[HSE06] AgZn6InTe8 [P-42m]: theoretical electronic band gap = 1.66 eV